Calculations on Hf_Bi in BiBO₃ (P2₁/c) (1 of 8 replaced) with LDA yield a calculated largest eigenvalue gap in the neighborhood of the Fermi level of 2.107 eV and a calculated gap between the highest occupied and lowest unoccupied levels of 0.377 eV.

Calculations on a neutral Te-on-Se antisite in Cd3Se2Te (I-4m2) (30-atom cell) with r2SCAN yield a calculated largest eigenvalue gap in the neighborhood of the Fermi level of 0.979 eV and a calculated gap between the highest occupied and lowest unoccupied levels of 0.979 eV.

With HSE06, we obtain for Al₈P₃As₂Sb₃ (Cm) a calculated largest eigenvalue gap in the neighborhood of the Fermi level of 1.122 eV and a calculated gap between the highest occupied and lowest unoccupied levels of 1.122 eV.

With PBEsol+DMFT, we obtain for Al_Co in Ni₂PdCo (P4/mmm) (1 of 8 replaced) a largest long-lived d-shell local moment in the paramagnetic state of 1.398 Bohr magnetons and a largest instantaneous d-electron local moment of 1.804 Bohr magnetons.